When the Al(CH₃)₂ClF adsorbate on the Al/Rh-terminated RhAl(110) facet is calculated with rev-vdW-DF2, the net adsorbate charge (Bader partitioning of the electron density) is -0.77 e, the ΔΦ (after minus before adsorption) at one adsorbate per 1.01 nm² is -0.08 eV and the ω_max of the adsorbate (harmonic) is 3012 1/cm.
When a 3-layer stack of GaSe in AbbA BccB CbbC stacking (sites lettered from the bottom, anions in capitals) is calculated with rev-vdW-DF2 (remark: not checked against measurements), the absolute VBM position (referenced to the vacuum above) is -5.527 eV and the conduction band minimum relative to the top vacuum level is -4.373 eV.
We ran HSE06 on the vacancy–nitrogen complex (V_Zn–N_O) in InGaZnO₄ (IGZO) in P2/m (Ga and Zn ordered in rows, charge -2, spin 1/2, on the O site with 2 Ga and 2 Zn at a mean 2.03 Å, about Cs symmetry, nucleus: O with 2 Ga at 1.82 Å and 1 Zn at 2.15 Å, 3.09 Å from the atom with the most spin) and found that its smallest-magnitude principal value of the ¹⁷O hyperfine tensor is -1.77 MHz, its oxygen-17 hyperfine interaction tensor eigenvalue with the middle absolute value is -1.82 MHz, its oxygen-17 hyperfine interaction tensor eigenvalue farthest from zero is -6.26 MHz and its core contribution to the ¹⁷O Fermi contact term is 0.94 MHz.
We ran LAK on r²SCAN geometries on an In atom (bonded to 6 O at 2.11 to 2.31 Å) in amorphous In-Zn oxide (In:Zn = 2:1) (defect-free, quenched sample 1) (remark: such values missed their lab check, which had only other elements; a learned potential made the glass) and found that its C_Q(¹¹⁵In) is 232 MHz.
When the etch step (*O)SiF3 + CF2(g) → SiF3-CF2-*O (CF2 inserting into the Si-O back bond; once the site has reacted with 1 HF) on α-quartz SiO₂(0001) at a coverage of 9.7 F nm⁻² (simulation box with 1.44 nm² in-plane area) is calculated with r²SCAN+rVV10 (remark: charges from the smooth valence density), the net Bader charge on the atoms originating from the gas at the transition state is -0.14 e and the Bader charge summed over all atoms from the incoming gas in the adsorbed-product configuration is -0.08 e.
We ran r²SCAN+rVV10//rev-vdW-DF2 on CHCHCHC on the Si-terminated (021) facet of TiSi₂ in the C49 structure (axis convention a < c < b) (remark: the same calculation in rev-vdW-DF2 missed its lab check) and found that its ΔE_form (ref. CH₄(g) and H₂(g)) is 4.93 eV.
We ran LAK with a full core hole on r²SCAN geometries on an O atom (neighbours Ga at 1.86 Å (which has 4 O), Ga at 1.97 Å (5 O), In at 2.11 Å (6 O); 2.4 Å from the defect) at an O vacancy (charge 0; the missing O was bonded to 2 Ga and 1 Zn; nearest metals Zn at 1.5 Å, Ga at 1.6 Å, Ga at 2.3 Å, Ga at 2.5 Å and Ga at 3.4 Å) in amorphous In-Ga-Zn oxide (In:Ga:Zn = 2:1:1) (remark: such values missed their lab check; a learned potential made the glass) and found that its change in oxygen K-edge X-ray absorption onset energy from that of the same atom without the defect is -0.54 eV and its change in oxygen K-edge X-ray absorption centroid energy from that of the same atom without the defect is -0.26 eV.
When P42/nmc tetragonal HfO₂, La on 6.25% of cation sites, compensating O vacancies on 1.56% of O sites (εxx = εyy = 0% referred to the polar phase's (111) plane, this phase's own lowest-energy orientation, one SQS realization, Hf₃₀La₂O₆₃) is calculated with PBEsol (remark: not checked against measurements; the tetragonal cell is distorted, and is tetragonal only on average), the average ion-clamped dielectric constant ε∞ is 5.11.
We ran r2SCAN on a zinc-for-aluminum substitution (Zn_Al) in Al₃Sc (scandium trialuminide) in Pm3̄m (remark: not checked against measurements) and found that its Zn impurity formation energy, referenced to bulk Zn and bulk Al is 0.04 eV.
We ran ωB97X-D3(BJ) on the abstraction reaction NbF₅ + H → NbF₄ + HF in the gas phase and found that its ΔS of reaction at 1 bar and 298 K is 52.3 J/(mol K) and its zero-point energy correction to the reaction enthalpy is 15.9 kJ/mol.
We ran r²SCAN + T-matrix and Boltzmann transport on a lanthanum-for-aluminum substitution (La_Al) in alpha-aluminum oxide (neutral charge state, relaxed off-site La, defect density 1e20 cm^-3) (remark: this method missed its lab check) and found that its mean defect-induced phonon scattering rate at 2 THz is 2.7 ns⁻¹, its mean defect-induced phonon scattering rate at 3 THz is 44 ns⁻¹, its mean defect-induced phonon scattering rate at 4 THz is 340 ns⁻¹, its mean defect-induced phonon scattering rate at 6 THz is 130 ns⁻¹, its mean defect-induced phonon scattering rate at 8 THz is 150 ns⁻¹ and its mean defect-induced phonon scattering rate at 12 THz is 230 ns⁻¹.
When tetrakis(dimethylamido)hafnium adsorbed on a full inhibitor layer of acetylacetone (enol) (bound by Hacac + OH* → C5H7O2* + H2O; 3.1 per nm²), less one molecule per cell, on a-Ta₂O₅ with an OH site density of 4.7 sites/nm² (surface cell area 1.27 nm², p = 10 Pa) is calculated with transition-state theory on HSE06-D3(BJ)//r²SCAN+rVV10 (remark: not checked against measurements; one patch of a glass that a learned potential made; the slab has a lower form; with estimated vibrations), the log10 θeq of the intact molecule at 250 °C, neglecting reactions is -14.3.
We ran r²SCAN with spin–orbit coupling on LiAg₂Al in Fm3̄m (remark: not checked against measurements) and found that its G/A (ballistic) across (001) is 0.847 ×10¹⁵ S/m², its G/A (ballistic) across (110) is 0.838 ×10¹⁵ S/m², its G/A (ballistic) across (111) is 0.866 ×10¹⁵ S/m² and its ⟨G/A⟩ in the ballistic limit, averaged over all plane normals is 0.850 ×10¹⁵ S/m².
When the aqueous oxidation of the Si-H bond of Si(BH3⁻)(SiH3)(OH)-H (a cluster model of silicon with boron) by peracetic acid (oxidation by a one-step mechanism, 1 mol dm⁻³ etchant, 3 explicit water molecules added) is calculated with LC-ωPBE-D3(BJ)/SMD//B3LYP-D4 (remark: this method missed its lab check), the reactant-complex free energy at 25 °C, referenced to the free reactants is 20.0 kJ/mol, the Gibbs energy at 25 °C of the activated complex (forming Si···O and H···O, breaking Si···H and O···O) minus that of the isolated reactants is 125.8 kJ/mol and the product-complex free energy at 25 °C, referenced to the free reactants is -427.6 kJ/mol.
When a surface Ir atom (bonded to 9 Ir, and to P of the adsorbate; 0.1 Å above the adsorbate-free surface's top heavy atom; one of 3 alike) beside reacted PCl3 (split into ClP (on Ir) and 2 × Cl (on Ir)) on bare (111)-oriented iridium surface (adsorption density 0.98 nm⁻²) is calculated with PBEsol ΔSCF on r²SCAN+rVV10 geometries (remark: its lab check passed, but had no case like this; other products may be lower), the Ir 4f7/2 core-electron binding energy (CEBE) from EF on a scale anchored to one measured line is 60.53 eV and the Ir 4f7/2 chemical shift referenced to the substrate's own Ir 4f7/2 line is -0.28 eV.
We ran r²SCAN+rVV10 on a bilayer of α-In2Se3 (fourfold side down) on α-In2Se3 (fourfold side up) with its upper layer shifted 5/12 of the cell's long diagonal from AcBbA AbBcA stacking (at +4% biaxial strain, sites lettered from the bottom, anions in capitals, AcBbA BcCaB is at 1/3) (remark: not checked against measurements) and found that its relative energy (AcBbA BcCaB stacking taken as zero) is 13.80 meV per unit cell, its interlayer gap Δz between the interfacial atomic planes is 3.100 Å and its electrostatic potential jump from the vacuum below to the vacuum above is 21.0 mV.